Calculated properties

Calculations on double perovskite NiMnIn2O6 with r2SCAN+U yield a compression modulus of 194 GPa.